DFT results

## C₄H₁₂Br₄CuN₂ (#15), under an applied pressure of 6 GPa
rVV10 results
magnetization M: 0.04 Bohr magnetons per atom

## Mn2AlGaN (P4/mmm), on the lattice of Mn2RuGaN
HSE06 results
magnetization M: 1.44 Bohr magnetons per atom

## Mg2MnWO6 (P21/c), spins alternating (001) planes
PBEsol results
magnetization M: 0.00 Bohr magnetons per atom

## silver thallium vanadium fluoride (AgTlVF₆) (#216), (111) biaxial strain, ε = -1.5%
r2SCAN results
magnetization M: 0.11 Bohr magnetons per atom

## Mg₄MnSe₄Te (#82)
PBEsol0 results
magnetization M: 0.50 Bohr magnetons per atom

## barium cobalt germanide (BaCo₂Ge) (#194)
HISS results
magnetization M: 0.97 Bohr magnetons per atom

## tetragonal BiFeO₃, +3% uniaxial strain parallel to [100]
DSH results
magnetization M: 0.00 Bohr magnetons per atom
measured: BiFeO3 (perovskite): saturation moment per atom = 0.01 μB (in a saturating field, 5 K, weak ferromagnetism of canted antiferromagnet, epitaxial film, SQUID magnetometry)

## Ti₂CrPt intermetallic (#40)
PBEsol results
remark: not the ground state
magnetization M: 0.20 Bohr magnetons per atom

## barium strontium titanium oxide (Ba₃SrTi₄O₁₀) (#139)
r2SCAN results
magnetization M: 0.04 Bohr magnetons per atom

## barium vanadium fluoride (BaVF₆) (#148)
GAM results
remark: doubtful
magnetization M: 0.12 Bohr magnetons per atom

## SbFeO3 (R3c)
PBEsol results
remark: not the ground state
magnetization M: 0.95 Bohr magnetons per atom

## tantalum vanadium titanium selenide (TaVTi₂Se₈) (#2)
HISS results
magnetization M: 0.17 Bohr magnetons per atom

## calcium manganese oxide (CaMn₂O₅) (#59), +2% uniaxial strain parallel to [001]
M06-SX results
magnetization M: 0.00 Bohr magnetons per atom

## CrFe₅Pd₂ intermetallic (#139), lattice fixed to that of CrFe₅Cu₂
v2-sregTM results
remark: doubtful
magnetization M: 0.85 Bohr magnetons per atom

## CoNi₃Cu₂ intermetallic (#156), +1.2% uniaxial strain parallel to [112̄0]
mBEEF results
magnetization M: 0.62 Bohr magnetons per atom

## scandium bismuth ruthenium oxide (ScBi₃Ru₂O₉) (#12)
PBEsol results
magnetization M: 0.13 Bohr magnetons per atom

## iron iridium nickel germanide (Fe₄IrNiGe₂) (#115)
r2SCAN results
remark: doubtful: it relaxed to a cell whose proportions differ from the given one's by over 8%
magnetization M: 1.38 Bohr magnetons per atom

## palladium nickel antimonide (Pd₉NiSb₂) (#123)
r2SCAN results
magnetization M: 0.14 Bohr magnetons per atom

## Fe₂Pt₂Ni₃ intermetallic (#65), under uniaxial strain of +1% in the [100] direction, other dimensions fixed
r2SCAN results
magnetization M: 1.23 Bohr magnetons per atom

## uranium palladium silicide (UPd₂Si₂) (#139)
MS1 results
magnetization M: 0.00 Bohr magnetons per atom

## Fe₅Ir intermetallic (#65), under an applied pressure of 7.5 GPa
r2SCAN-L results
magnetization M: 2.21 Bohr magnetons per atom

## Pb₄Fe₃O₈Cl (#123)
mBEEF results
magnetization M: 0.92 Bohr magnetons per atom

## rutile VO₂ (#136)
LDA results
magnetization M: 0.32 Bohr magnetons per atom

## manganese cobalt copper telluride (MnCoCu₂Te₄) (#111)
HSE06 results
magnetization M: 0.00 Bohr magnetons per atom

## PrSCl (P4/nmm), +1.2% shear strain between [110] and [001]
r2SCAN results
magnetization M: 0.67 Bohr magnetons per atom

## Mn₃Hg₃S₄Te₂ (#156)
optPBE-vdW results
magnetization M: 1.25 Bohr magnetons per atom

## Fe2TeS6 (P42/mnm), at 10 GPa
r2SCAN results
magnetization M: 0.41 Bohr magnetons per atom

## CrSeS (#156)
LDA results
magnetization M: 0.68 Bohr magnetons per atom

## MnRhZn₆ intermetallic (#225)
PBEsol results
magnetization M: 0.32 Bohr magnetons per atom

## V2S3Se (P3m1), on the lattice of Cr2S3Se
vdW-DF-cx results
magnetization M: 0.18 Bohr magnetons per atom

## Mn₃Fe₃Pt₂Ni₂ intermetallic (#99), under an applied pressure of 6 GPa
HSE03 results
magnetization M: 2.27 Bohr magnetons per atom

## calcium vanadium selenide (CaVSe₃) (#62)
HSE06 results
magnetization M: 0.20 Bohr magnetons per atom